Calculations on the reaction Ru(cymene)* → Ru(cyclo[C(C(CH3)2)CHCHC(CH3)CHCH])* + H* on Ru(0001) (cymene: p-cymene) with rev-vdW-DF2 yield a C–H distance in the transition state, breaking bond of 1.67 Å, an abs(ν_imag) at the TS, rigid slab of 901 cm-1, a net QTAIM charge on the adsorbate in the transition state of 0.09 e and a zero-point energy contribution to the forward activation barrier of -0.20 eV.